Computed values

FeCoNi in I4mm / DFT (r2SCAN) / volume per atom 11 Å3/atom
Ni5Al3 in Cmmm / hybrid DFT (HSE06) / N(E) within ~0.2 eV of EF 0.312 states/eV per atom
TaRuNiCu in I-4m2 / DFT (r2SCAN) / volume per atom 13 Å3/atom
BaRa2PbF8 in P4/mmm / PET-MAD-S 1.6 (machine-learned potential) / transverse sound velocity vt of the polycrystalline aggregate 1.906 km s⁻¹ / ΘD (elastic) 232.9 K
SnPbGe3Si3 in Pm, +1.6% biaxial strain in the (001) plane / SevenNet-0 (machine-learned potential) / min. optical phonon freq. at Γ (imag. as negative) 42.16 cm⁻¹
RbCdSbBr2Cl4 in C2 / DFT (r2SCAN) / mean electronic dielectric constant ε∞ 3.149 / orientationally averaged refractive index in the long-wavelength limit 1.774
FrPtF6 in R-3m / DFT (r2SCAN) / volume per atom 19 Å3/atom
NaGaH2 in Cmcm / hybrid DFT (HSE06) / calculated bandgap 1.9 eV
half-Heusler ZrRuTe, +0.8% uniaxial strain along [111] / PBEsol on HSE06 bands with spin–orbit coupling / 300 K electron mobility averaged over x, y and z 166.2 cm2/V·s / electron mobility parallel to the applied stress at 300 K 183.7 cm2/V·s / average electron mobility perpendicular to the stress at 300 K 157.5 cm2/V·s / directionally averaged hole mobility at 300 K 108.5 cm2/V·s / longitudinal hole mobility μh (along the stress, T = 300 K) 71.79 cm2/V·s / mean hole mobility transverse to the applied stress at 300 K 126.8 cm2/V·s
HfGe2 in P6222 / DFT-PBEsol / N(E) within ~0.2 eV of EF 0.362 states/eV per atom
Y3HfO in Pm-3m / DFT (LDA) / calculated bandgap 0.0 eV
SnPdTe3S in Cm / HSE06+D3(BJ) (remark: doubtful) / ΔEf -0.2 eV/atom
VMnAl in I4mm / PBEsol+DMFT / highest long-lived on-site d-electron moment in the paramagnetic (PM) phase 0.281 μ_B / max. d-shell μ_inst 1.899 μ_B / ratio of the quasiparticle effective mass to the band mass 1.358
sodium thioarsenate (Na3AsS4) in Pmn21 / PBEsol+D3(BJ) / ΔEf -0.8 eV/atom
CaTa2O6 in C2/m / DFT (r2SCAN) / calculated bandgap 4.8 eV [expt.: CaTa2O6 (phase not stated): band gap 4.0 eV]
La6Sc2SO in Fm-3m / MACE-MPA-0 (machine-learned potential) / ΔEf -0.9 eV/atom